Simulation summary

Formula & Symmetry & System & Method & Remark & Result \\
\hline
SrY2S4 & Pnma & holes in the valence band & r2SCAN with spin–orbit coupling & - & S (900 K, doping 1e+18 cm⁻³) 680 μV/K; S (900 K, doping 1e+19 cm⁻³) 483 μV/K; S (900 K, doping 1e+20 cm⁻³) 289 μV/K; S (900 K, doping 1e+21 cm⁻³) 127 μV/K \\
Ca4GeP4 & P42/nmc & holes & r2SCAN with spin–orbit coupling & The undoped crystal's own electrons and holes change the coefficient by 10 μV/K or more up to 10¹⁹ per cm³ at 600 K and up to 10²⁰ at 900 K, and the second set's often at heavier doping and lower temperature too. Those values, of which some even have their sign reversed, hang on the gap, and on giving electrons and holes the same relaxation time. r2SCAN usually makes a gap too narrow. HSE06 gives these bands a gap of 0.79 eV & S (900 K, doping 1e+18 cm⁻³) -87 μV/K; S (900 K, doping 1e+19 cm⁻³) 60 μV/K; S (900 K, doping 1e+20 cm⁻³) 304 μV/K; S (900 K, doping 1e+21 cm⁻³) 143 μV/K \\
As2SeS2 & P21/c & CB electrons & HSE06 with spin–orbit coupling & - & S (900 K, doping 1e+18 cm⁻³) -586 μV/K; S (900 K, doping 1e+19 cm⁻³) -388 μV/K; S (900 K, doping 1e+20 cm⁻³) -198 μV/K; S (900 K, doping 1e+21 cm⁻³) -62 μV/K \\
Dy(OH)2Cl & P21/m & holes & r2SCAN with spin–orbit coupling & - & S (900 K, doping 1e+18 cm⁻³) 768 μV/K; S (900 K, doping 1e+19 cm⁻³) 570 μV/K; S (900 K, doping 1e+20 cm⁻³) 374 μV/K; S (900 K, doping 1e+21 cm⁻³) 193 μV/K \\
NaGaGe2O6 & C2/c & CB electrons & r2SCAN with spin–orbit coupling & - & S (900 K, doping 1e+18 cm⁻³) -499 μV/K; S (900 K, doping 1e+19 cm⁻³) -304 μV/K; S (900 K, doping 1e+20 cm⁻³) -129 μV/K \\
Ba3SrMg2Si4O14 & Cm & CB electrons & HSE06 with spin–orbit coupling & - & S (900 K, doping 1e+18 cm⁻³) -538 μV/K; S (900 K, doping 1e+19 cm⁻³) -341 μV/K; S (900 K, doping 1e+20 cm⁻³) -159 μV/K \\
Mg2BN2Br & C2/c & holes & r2SCAN with spin–orbit coupling & - & S (900 K, doping 1e+18 cm⁻³) 789 μV/K; S (900 K, doping 1e+19 cm⁻³) 590 μV/K; S (900 K, doping 1e+20 cm⁻³) 392 μV/K; S (900 K, doping 1e+21 cm⁻³) 198 μV/K \\
Ba3Zr2O7 & I4/mmm & holes & r2SCAN with spin–orbit coupling & - & S (900 K, doping 1e+18 cm⁻³) 876 μV/K; S (900 K, doping 1e+19 cm⁻³) 678 μV/K; S (900 K, doping 1e+20 cm⁻³) 479 μV/K; S (900 K, doping 1e+21 cm⁻³) 281 μV/K \\
La2Zn6Ge3 & P-62m & holes in the valence band & HSE06 with spin–orbit coupling & - & S (900 K, doping 1e+18 cm⁻³) -35 μV/K; S (900 K, doping 1e+19 cm⁻³) -34 μV/K; S (900 K, doping 1e+20 cm⁻³) -25 μV/K; S (900 K, doping 1e+21 cm⁻³) 66 μV/K \\
Rb7Au5O2 & Immm & CB electrons & r2SCAN with spin–orbit coupling & The undoped crystal's own electrons and holes change the coefficient by 10 μV/K or more up to 10¹⁸ per cm³ at 900 K, and the second set's often at heavier doping and lower temperature too. Those values hang on the gap, and on giving electrons and holes the same relaxation time. r2SCAN usually makes a gap too narrow & S (900 K, doping 1e+18 cm⁻³) -432 μV/K; S (900 K, doping 1e+19 cm⁻³) -355 μV/K; S (900 K, doping 1e+20 cm⁻³) -189 μV/K; S (900 K, doping 1e+21 cm⁻³) -67 μV/K \\
Bi(SO4)F & C2/m & CB electrons & HSE06 with spin–orbit coupling & - & S (900 K, doping 1e+18 cm⁻³) -725 μV/K; S (900 K, doping 1e+19 cm⁻³) -527 μV/K; S (900 K, doping 1e+20 cm⁻³) -331 μV/K; S (900 K, doping 1e+21 cm⁻³) -153 μV/K \\
Bi2ZnO4 & C2/m & electrons & HSE06 with spin–orbit coupling & - & S (900 K, doping 1e+18 cm⁻³) -614 μV/K; S (900 K, doping 1e+19 cm⁻³) -416 μV/K; S (900 K, doping 1e+20 cm⁻³) -226 μV/K; S (900 K, doping 1e+21 cm⁻³) -84 μV/K \\
CaCu2Ge2 & I4/mmm & holes in the valence band & r2SCAN with spin–orbit coupling & The undoped crystal's own electrons and holes change the coefficient by 10 μV/K or more up to 10²¹ per cm³ at 300 K, up to 10²¹ at 600 K and up to 10²¹ at 900 K, and the second set's often at heavier doping and lower temperature too. Those values hang on the overlap, and on giving electrons and holes the same relaxation time. r2SCAN can close a real gap & S (900 K, doping 1e+18 cm⁻³) 5 μV/K; S (900 K, doping 1e+19 cm⁻³) 5 μV/K; S (900 K, doping 1e+20 cm⁻³) 5 μV/K; S (900 K, doping 1e+21 cm⁻³) 4 μV/K \\
ZrGeTe3Se & Cmc21 & holes in the valence band & HSE06 with spin–orbit coupling & - & S (900 K, doping 1e+18 cm⁻³) 374 μV/K; S (900 K, doping 1e+19 cm⁻³) 384 μV/K; S (900 K, doping 1e+20 cm⁻³) 207 μV/K; S (900 K, doping 1e+21 cm⁻³) 85 μV/K \\
cubic CsPbCl3 & Pm-3m & holes & r2SCAN with spin–orbit coupling & - & S (900 K, doping 1e+18 cm⁻³) 423 μV/K; S (900 K, doping 1e+19 cm⁻³) 234 μV/K; S (900 K, doping 1e+20 cm⁻³) 96 μV/K \\
Zn2TiO4 & Fd-3m & holes in the valence band & r2SCAN with spin–orbit coupling & - & S (900 K, doping 1e+18 cm⁻³) 842 μV/K; S (900 K, doping 1e+19 cm⁻³) 644 μV/K; S (900 K, doping 1e+20 cm⁻³) 446 μV/K; S (900 K, doping 1e+21 cm⁻³) 256 μV/K \\
BaAgSb & P63/mmc & holes & r2SCAN with spin–orbit coupling & The undoped crystal's own electrons and holes change the coefficient by 10 μV/K or more up to 10¹⁸ per cm³ at 300 K, up to 10¹⁹ at 600 K and up to 10¹⁹ at 900 K, and the second set's often at heavier doping and lower temperature too. Those values hang on the gap, and on giving electrons and holes the same relaxation time. r2SCAN usually makes a gap too narrow. HSE06 gives these bands a gap of 0.33 eV & S (900 K, doping 1e+18 cm⁻³) 21 μV/K; S (900 K, doping 1e+19 cm⁻³) 69 μV/K; S (900 K, doping 1e+20 cm⁻³) 115 μV/K \\
ZnWN2 & P63mc & holes in the valence band & HSE06 with spin–orbit coupling & - & S (900 K, doping 1e+18 cm⁻³) -74 μV/K; S (900 K, doping 1e+19 cm⁻³) 82 μV/K; S (900 K, doping 1e+20 cm⁻³) 160 μV/K \\
Cu2ZnGeSe4 & I-4 & electrons & r2SCAN with spin–orbit coupling & The undoped crystal's own electrons and holes change the coefficient by 10 μV/K or more up to 10¹⁸ per cm³ at 600 K and up to 10¹⁹ at 900 K, and the second set's often at heavier doping and lower temperature too. Those values hang on the gap, and on giving electrons and holes the same relaxation time. r2SCAN usually makes a gap too narrow. HSE06 gives these bands a gap of 0.99 eV & S (900 K, doping 1e+18 cm⁻³) -143 μV/K; S (900 K, doping 1e+19 cm⁻³) -216 μV/K; S (900 K, doping 1e+20 cm⁻³) -169 μV/K \\
irarsite (IrAsS) & P213 & electrons & HSE06 with spin–orbit coupling & - & S (900 K, doping 1e+18 cm⁻³) -705 μV/K; S (900 K, doping 1e+19 cm⁻³) -508 μV/K; S (900 K, doping 1e+20 cm⁻³) -324 μV/K; S (900 K, doping 1e+21 cm⁻³) -191 μV/K \\
CdZn4Se5 & I-4m2 & holes in the valence band & r2SCAN with spin–orbit coupling & - & S (900 K, doping 1e+18 cm⁻³) 664 μV/K; S (900 K, doping 1e+19 cm⁻³) 467 μV/K; S (900 K, doping 1e+20 cm⁻³) 275 μV/K; S (900 K, doping 1e+21 cm⁻³) 123 μV/K \\
Ba2BiSbO6 & R-3 & holes & HSE06 with spin–orbit coupling & - & S (900 K, doping 1e+18 cm⁻³) 730 μV/K; S (900 K, doping 1e+19 cm⁻³) 532 μV/K; S (900 K, doping 1e+20 cm⁻³) 334 μV/K; S (900 K, doping 1e+21 cm⁻³) 137 μV/K \\
Sr3InRhO6 & R-3c & CB electrons & r2SCAN with spin–orbit coupling & - & S (900 K, doping 1e+18 cm⁻³) -539 μV/K; S (900 K, doping 1e+19 cm⁻³) -342 μV/K; S (900 K, doping 1e+20 cm⁻³) -162 μV/K; S (900 K, doping 1e+21 cm⁻³) -56 μV/K \\
orthorhombic Bi4Ti3O12 & Aea2 & CB electrons & r2SCAN with spin–orbit coupling & - & S (900 K, doping 1e+18 cm⁻³) -672 μV/K; S (900 K, doping 1e+19 cm⁻³) -474 μV/K; S (900 K, doping 1e+20 cm⁻³) -281 μV/K; S (900 K, doping 1e+21 cm⁻³) -120 μV/K \\
half-Heusler HoPdBi & - & holes in the valence band & hybrid DFT (HSE06) & - & S (900 K, doping 1e+18 cm⁻³) 41 μV/K; S (900 K, doping 1e+19 cm⁻³) 95 μV/K; S (900 K, doping 1e+20 cm⁻³) 154 μV/K \\
Ca3W2N6 & I4/mmm & CB electrons & r2SCAN with spin–orbit coupling & The undoped crystal's own electrons and holes change the coefficient by 10 μV/K or more up to 10²⁰ per cm³ at 300 K, up to 10²¹ at 600 K and up to 10²¹ at 900 K, and the second set's often at heavier doping and lower temperature too. Those values, of which some even have their sign reversed, hang on the overlap, and on giving electrons and holes the same relaxation time. r2SCAN can close a real gap. HSE06 gives these bands no gap & S (900 K, doping 1e+18 cm⁻³) 5 μV/K; S (900 K, doping 1e+19 cm⁻³) 5 μV/K; S (900 K, doping 1e+20 cm⁻³) 4 μV/K; S (900 K, doping 1e+21 cm⁻³) -9 μV/K \\
příbramite (CuSbSe2) & Pnma & holes & r2SCAN with spin–orbit coupling & The undoped crystal's own electrons and holes change the coefficient by 10 μV/K or more up to 10¹⁸ per cm³ at 600 K and up to 10²⁰ at 900 K, and the second set's often at heavier doping and lower temperature too. Those values, of which some even have their sign reversed, hang on the gap, and on giving electrons and holes the same relaxation time. r2SCAN usually makes a gap too narrow. HSE06 gives these bands a gap of 1.14 eV & S (900 K, doping 1e+18 cm⁻³) -253 μV/K; S (900 K, doping 1e+19 cm⁻³) 69 μV/K; S (900 K, doping 1e+20 cm⁻³) 360 μV/K; S (900 K, doping 1e+21 cm⁻³) 184 μV/K \\
Ag3SbS4 & I-42m & holes in the valence band & HSE06 with spin–orbit coupling & - & S (900 K, doping 1e+18 cm⁻³) 757 μV/K; S (900 K, doping 1e+19 cm⁻³) 576 μV/K; S (900 K, doping 1e+20 cm⁻³) 378 μV/K; S (900 K, doping 1e+21 cm⁻³) 189 μV/K \\
RhBi2 & P-1 & holes & r2SCAN with spin–orbit coupling & The undoped crystal's own electrons and holes change the coefficient by 10 μV/K or more up to 10²¹ per cm³ at 300 K, up to 10²¹ at 600 K and up to 10²¹ at 900 K, and the second set's often at heavier doping and lower temperature too. Those values hang on the overlap, and on giving electrons and holes the same relaxation time. HSE06 gives these bands no gap & S (900 K, doping 1e+18 cm⁻³) 4 μV/K; S (900 K, doping 1e+19 cm⁻³) 4 μV/K; S (900 K, doping 1e+20 cm⁻³) 7 μV/K; S (900 K, doping 1e+21 cm⁻³) 31 μV/K \\
KBrF6 & R-3m & CB electrons & HSE06 with spin–orbit coupling & - & S (900 K, doping 1e+18 cm⁻³) -836 μV/K; S (900 K, doping 1e+19 cm⁻³) -638 μV/K; S (900 K, doping 1e+20 cm⁻³) -439 μV/K; S (900 K, doping 1e+21 cm⁻³) -239 μV/K \\
SrHCl & P4/nmm & CB electrons & r2SCAN with spin–orbit coupling & - & S (900 K, doping 1e+18 cm⁻³) -563 μV/K; S (900 K, doping 1e+19 cm⁻³) -366 μV/K; S (900 K, doping 1e+20 cm⁻³) -180 μV/K \\
tetragonal CsN3 & I4/mcm & electrons & HSE06 with spin–orbit coupling & - & S (900 K, doping 1e+18 cm⁻³) -749 μV/K; S (900 K, doping 1e+19 cm⁻³) -551 μV/K; S (900 K, doping 1e+20 cm⁻³) -354 μV/K; S (900 K, doping 1e+21 cm⁻³) -165 μV/K \\